Calculations on C substituting for Si near the SiO$_{2}$/4H-SiC interfaces on the (0001) and (000-1) faces, model 3 (interface 2: SiO$_{2}$ on C-face 4H-SiC(000$\bar{1}$), depth in SiC: 1.6 Å, nearest neighbors of site: 4 C) with TASK (remark: one site in one model; the same calculation in HSE06 missed its lab check) yield a disproportionation energy U_eff for 2 D^q → D^(q+1) + D^(q−1), q = +1 of 0.02 eV and a disproportionation energy U_eff for 2 D^q → D^(q+1) + D^(q−1), q = 0 of 3.09 eV.

Calculations on an O vacancy near the interface of SiO2 on Si(111) (4.5 Å into the amorphous SiO2 from interface 1, at a site bonded to 2 Si) with TASK (remark: one site in one model; the same calculation in HSE06 missed its lab check) yield a disproportionation energy U_eff for 2 D^q → D^(q+1) + D^(q−1), q = +1 of -1.17 eV.

Calculations on In_P point defect near the interface of a coherent In$_{0.5}$Ga$_{0.5}$As epilayer on InP(001) (distance from interface 1 into InP = 5.2 Å, 4 bonds to In) with TASK (remark: one site in one model; the same calculation in HSE06 missed its lab check) yield a disproportionation energy U_eff for 2 D^q → D^(q+1) + D^(q−1), q = 0 of 0.35 eV and a disproportionation energy U_eff for 2 D^q → D^(q+1) + D^(q−1), q = -1 of 0.43 eV.

Calculations on an interstitial O2 molecule in amorphous In-Ga oxide (In:Ga = 1:5) (at a site beside a void where it rests at charge 0 as a triplet O2 molecule, with O bonded to no metal, and O bonded to no metal) with HISS (remark: a learned potential made the glass; not checked against measurements, and a related check on crystals missed; one site in one model) yield an effective two-electron correlation energy (U_eff) of 0.68 eV.

With HISS, we obtain for a Si vacancy near the interface of Al2O3 on Si(001) (8.6 Å into the Si from interface 2, the lower (001) face of Si against Al2O3, at a site bonded to 4 Si) (remark: one site in one model; a nearby site is lower; a lower state of another sort isn't counted; not converged with the cell's size; a broken-symmetry spin state; the same calculation in HSE06 missed its lab check) a disproportionation energy U_eff for 2 D^q → D^(q+1) + D^(q−1), q = -1 of 0.12 eV.

Calculations on an Al vacancy near the pseudomorphic Al$_{0.5}$Ga$_{0.5}$N/GaN(0001) interface (1.0 Å deep in Al$_{0.5}$Ga$_{0.5}$N, from interface 2 (N-polar (000$\bar{1}$) GaN against Al$_{0.5}$Ga$_{0.5}$N), 4-fold N coordinated) with r²SCAN (remark: one site in one model; the defect moves or rebonds away from this site; a broken-symmetry spin state; the same calculation in HSE06 missed its lab check) yield a disproportionation energy U_eff for 2 D^q → D^(q+1) + D^(q−1), q = +1 of 0.25 eV.

With HSE06, we obtain for Zn-on-Al substitutional defect near the amorphous Al$_{2}$O$_{3}$/amorphous InGa$_{3}$Zn$_{2}$O$_{8}$ heterointerface (layer: amorphous Al$_{2}$O$_{3}$, distance from interface 2: 0.2 Å, bonded atoms: 4 O) (remark: one site in one model; involves a charge at which the stack's own anions bond to each other; this method missed its lab check) a disproportionation energy U_eff for 2 D^q → D^(q+1) + D^(q−1), q = 0 of -0.18 eV.

With HSE06, we obtain for a silicon vacancy (V_Si) in the vicinity of the Si(001)-Si$_{4}$O$_{5}$N$_{2}$ interface (Δz = 1.0 Å into Si from interface 1, bonded to 1 O, 3 Si) (remark: one site in one model; a nearby site is lower; a lower state of another sort isn't counted; this method missed its lab check) a disproportionation energy U_eff for 2 D^q → D^(q+1) + D^(q−1), q = 0 of 0.96 eV.

Calculations on In on Al's site near the interface of Al2O3 on As-terminated In0.5Ga0.5As(001) (a-Al$_{2}$O$_{3}$ region, 5.1 Å from interface 1 (top face of As-terminated In$_{0.5}$Ga$_{0.5}$As(001) facing Al$_{2}$O$_{3}$), 5-fold coordinated to O) with HSE06 (remark: one site in one model; includes a wider rearrangement of the stack; not converged with the cell's size; this method missed its lab check) yield a disproportionation energy U_eff for 2 D^q → D^(q+1) + D^(q−1), q = -1 of -0.86 eV.

Calculations on oxygen vacancy (V_O) close to the interface between amorphous HfO$_{2}$ and amorphous In$_{2}$O$_{3}$ (site with 1 Hf and 2 In neighbors in amorphous In$_{2}$O$_{3}$, 0.6 Å away from interface 1) with r²SCAN (remark: one site in one model; a lower state of another sort isn't counted; a lower structure may be missing; the same calculation in HSE06 missed its lab check) yield a disproportionation energy U_eff for 2 D^q → D^(q+1) + D^(q−1), q = +1 of -0.72 eV.

With HISS, we obtain for interstitial molecular O$_{2}$ in amorphous indium zinc oxide (In:Zn = 2:1) (mean of void-adjacent sites) (remark: a learned potential made the glass; not checked against measurements, and a related check on crystals missed) an effective two-electron correlation energy (U_eff) of 0.41 eV.

With HSE06, we obtain for O interstitial in amorphous In-Ga-O (In:Ga = 1:1) (site whose q = 0 relaxed structure is a peroxide, cation distances 2.00 Å (Ga) and 2.16 Å (In) for one O, 2.22, 2.34 and 2.53 Å (all In) for the other) (remark: a learned potential made the glass; not checked against measurements, and a related check on crystals missed; a single hole may be bound too weakly; one site in one model; includes a lasting rearrangement of the glass) an effective two-electron correlation energy (U_eff) of -1.23 eV.

With TASK, we obtain for In-on-Hf substitutional defect near the amorphous HfO$_{2}$/amorphous InGaZn$_{4}$O$_{7}$ heterointerface (layer: amorphous HfO$_{2}$, distance from interface 1: 2.6 Å, bonded atoms: 7 O) (remark: one site in one model; includes a wider rearrangement of the stack; involves a charge at which the stack's own anions bond to each other; the same calculation in HSE06 missed its lab check) a disproportionation energy U_eff for 2 D^q → D^(q+1) + D^(q−1), q = 0 of -0.17 eV.

With HSE06, we obtain for an O vacancy near the interface of HfO2/SiO2 on Si(110) (0.8 Å into the amorphous SiO2 from interface 1, the upper (110) face of Si against SiO2, at a site bonded to 2 Si) (remark: one site in one model; this method missed its lab check) a disproportionation energy U_eff for 2 D^q → D^(q+1) + D^(q−1), q = +1 of 0.18 eV.

With TASK, we obtain for an N vacancy near the interface of SiO2 on Si3N4 (model 2) (0.4 Å into the amorphous SiO2 from interface 2, at a site bonded to 3 Si) (remark: one site in one model; includes a wider rearrangement of the stack; the defect moves or rebonds away from this site; the same calculation in HSE06 missed its lab check) a disproportionation energy U_eff for 2 D^q → D^(q+1) + D^(q−1), q = 0 of -1.10 eV.

With HISS, we obtain for V_O near the orthorhombic HfO$_{2}$(100)/amorphous SiO$_{2}$ interface (5.7 Å on the HfO$_{2}$ (orthorhombic) side of interface 2, site bonded to 3 hafnium atoms) (remark: one site in one model; the same calculation in HSE06 missed its lab check) a disproportionation energy U_eff for 2 D^q → D^(q+1) + D^(q−1), q = 0 of 1.38 eV and a disproportionation energy U_eff for 2 D^q → D^(q+1) + D^(q−1), q = -1 of -0.06 eV.

Calculations on interstitial O in amorphous InGaZnO4 (cooled at 270 K/ps) (at a site where it rests at charge 0 as a peroxide ion, with O bonded to Ga at 1.84 Å, Zn at 2.01 Å, and O bonded to In at 2.13 Å) with r²SCAN (remark: a learned potential made the glass; not checked against measurements, and a related check on crystals missed; a single hole may be bound too weakly; one site in one model; a lower form of another sort isn't counted; the holes would rather be in the valence band) yield an effective two-electron correlation energy (U_eff) of -0.64 eV.

Calculations on O interstitial defect in the vicinity of the orthorhombic Hf$_{0.5}$Zr$_{0.5}$O$_{2}$(100)/a-SiO$_{2}$ interface (3.0 Å into the orthorhombic Hf0.5Zr0.5O2 from interface 2, bonded to 1 Hf + 2 Zr at charge +1, bonded to 1 Hf + 2 Zr at charge -2) with r²SCAN (remark: one site in one model; includes a wider rearrangement of the stack; the defect moves or rebonds away from this site; its depth differs with its charge; the same calculation in HSE06 missed its lab check) yield a disproportionation energy U_eff for 2 D^q → D^(q+1) + D^(q−1), q = 0 of 1.32 eV.

Calculations on a P vacancy near the interface of Al2O3 on In-terminated InP(001) (1.9 Å into the InP from interface 2, the lower cation-terminated (001) face of InP against Al2O3, at a site bonded to 4 In) with TASK (remark: one site in one model; the same calculation in HSE06 missed its lab check) yield a disproportionation energy U_eff for 2 D^q → D^(q+1) + D^(q−1), q = -2 of 0.10 eV.

With DD-PBE0, we obtain for O interstitial in amorphous In-Zn-O (In:Zn = 1:1) (site whose q = 0 relaxed structure is a peroxide, cation distances 1.96 Å (Zn) and 2.09 Å (Zn) for one O, 2.06 Å (Zn) and 2.13 Å (In) for the other) (remark: a learned potential made the glass; not checked against measurements, and a related check on crystals missed; a single hole may be bound too weakly; one site in one model) an effective two-electron correlation energy (U_eff) of -1.15 eV.

Calculations on an O vacancy near the interface of ZrO2/SiO2 on Si(001) (3.7 Å into the amorphous ZrO2 from interface 3, the second interface of SiO2 with ZrO2, at a site bonded to 3 Zr) with TASK (remark: one site in one model; a lower structure may be missing; the same calculation in HSE06 missed its lab check) yield a disproportionation energy U_eff for 2 D^q → D^(q+1) + D^(q−1), q = +1 of -0.10 eV.

With r²SCAN, we obtain for O interstitial in 4:1:1 (In:Ga:Zn) amorphous In-Ga-Zn oxide (where, in charge state 0, a peroxide bond joins an O with 2.15 and 2.37 Å bonds to In and an O with 2.15, 2.28 and 2.38 Å bonds to In) (remark: a learned potential made the glass; not checked against measurements, and a related check on crystals missed; a single hole may be bound too weakly; one site in one model; includes a lasting rearrangement of the glass) an effective two-electron correlation energy (U_eff) of -0.20 eV.

Calculations on interstitial H near the interface of SiO2 on relaxed Si0.25Ge0.75(001) (8.6 Å from interface 1 on the Si$_{0.25}$Ge$_{0.75}$ side, q = +1: bonded to 1 Ge and 1 Si, q = -1: bonded to 1 Si) with r²SCAN (remark: one site in one model; the same calculation in HSE06 missed its lab check) yield a disproportionation energy U_eff for 2 D^q → D^(q+1) + D^(q−1), q = 0 of -0.37 eV.

With HISS, we obtain for oxygen vacancy (V_O) in the vicinity of the HfO$_{2}$/Ge(001) interface (0.4 Å into the amorphous HfO2 from interface 1, the upper (001) face of Ge against HfO2, at a site bonded to 2 Ge + 1 Hf) (remark: one site in one model; includes a wider rearrangement of the stack; the carrier is trapped on other atoms nearby; the same calculation in HSE06 missed its lab check) a disproportionation energy U_eff for 2 D^q → D^(q+1) + D^(q−1), q = 0 of 1.74 eV.

Calculations on interstitial O near the interface of SiO2 on the polar faces of Al0.25Ga0.75N (2.4 Å into the Al0.25Ga0.75N from interface 2, the N face, (000-1), of Al0.25Ga0.75N against SiO2, bonded to 2 Al + 2 Ga at charge +2, bonded to 2 Al + 1 Ga at charge -2) with r²SCAN (remark: one site in one model; includes a wider rearrangement of the stack; not converged with the cell's size; an unsure charge correction; the same calculation in HSE06 missed its lab check) yield a disproportionation energy U_eff for 2 D^q → D^(q+1) + D^(q−1), q = -1 of -0.72 eV.

Calculations on a vacant N site near the interface of SiO$_{2}$ on both polar faces of GaN (0.7 Å into the GaN from interface 2 (N-face (000$\bar{1}$) GaN against SiO$_{2}$), site bonded to 3 Ga + 1 Si) with r²SCAN (remark: one site in one model; the defect moves or rebonds away from this site; the same calculation in HSE06 missed its lab check) yield a disproportionation energy U_eff for 2 D^q → D^(q+1) + D^(q−1), q = +1 of 3.91 eV and a disproportionation energy U_eff for 2 D^q → D^(q+1) + D^(q−1), q = 0 of -1.40 eV.

With TASK, we obtain for a Si vacancy near the interface of Si3N4 on Si(001) (1.2 Å into the Si from interface 1, at a site bonded to 2 N + 2 Si) (remark: one site in one model; the defect moves or rebonds away from this site; includes a wider rearrangement of the stack; its rebonding leaves an atom further out short of a bond; the same calculation in HSE06 missed its lab check) a disproportionation energy U_eff for 2 D^q → D^(q+1) + D^(q−1), q = -1 of 0.67 eV.

Calculations on oxygen interstitial close to the amorphous HfO$_{2}$/amorphous InGa$_{3}$Zn$_{2}$O$_{8}$ interface (a-HfO$_{2}$ side, 3.1 Å from interface 1, nearest neighbors 1 Hf and 2 O (q = +2), 4 Hf (q = -2)) with HSE06 (remark: one site in one model; includes a wider rearrangement of the stack; the defect moves or rebonds away from this site; not converged with the cell's size; its depth differs with its charge; this method missed its lab check) yield a disproportionation energy U_eff for 2 D^q → D^(q+1) + D^(q−1), q = 0 of 0.53 eV and a disproportionation energy U_eff for 2 D^q → D^(q+1) + D^(q−1), q = -1 of -0.37 eV.

With TASK, we obtain for oxygen interstitial close to the amorphous ZrO$_{2}$/amorphous Al$_{2}$O$_{3}$ interface (2.7 Å from interface 1 inside amorphous Al$_{2}$O$_{3}$, coordinated by 1 Al + 1 O in the +2 charge state and by 2 Al + 1 Zr in the -2 state) (remark: one site in one model; the same calculation in HSE06 missed its lab check) a disproportionation energy U_eff for 2 D^q → D^(q+1) + D^(q−1), q = +1 of -0.18 eV.

With TASK, we obtain for a near-interfacial C_i defect in the Al$_{2}$O$_{3}$-on-4H-SiC(0001) structure (3.1 Å into the amorphous Al$_{2}$O$_{3}$ from interface 1, the Si face, (0001), of 4H-SiC against Al$_{2}$O$_{3}$, bonded to 1 Al + 2 O at charge +2, bonded to 4 Al at charge -4) (remark: one site in one model; includes a wider rearrangement of the stack; the defect moves or rebonds away from this site; not converged with the cell's size; its depth differs with its charge; the same calculation in HSE06 missed its lab check) a disproportionation energy U_eff for 2 D^q → D^(q+1) + D^(q−1), q = -3 of 1.26 eV.

Calculations on hydrogen interstitial close to the amorphous La$_{2}$O$_{3}$/amorphous SiO$_{2}$ interface (3.5 Å inside a-SiO$_{2}$ from interface 2, coordinated by 1 O (q = +1) or 1 Si (q = -1)) with TASK (remark: one site in one model; includes a wider rearrangement of the stack; its depth differs with its charge; the same calculation in HSE06 missed its lab check) yield a disproportionation energy U_eff for 2 D^q → D^(q+1) + D^(q−1), q = 0 of -2.95 eV.

With r²SCAN, we obtain for a Ge vacancy near the interface of Al2O3 on Ge(001) (7.6 Å into the Ge from interface 1, the upper (001) face of Ge against Al2O3, at a site bonded to 4 Ge) (remark: one site in one model; includes a wider rearrangement of the stack; a nearby site is lower; a lower state of another sort isn't counted; not converged with the cell's size; the same calculation in HSE06 missed its lab check) a disproportionation energy U_eff for 2 D^q → D^(q+1) + D^(q−1), q = -3 of 0.26 eV.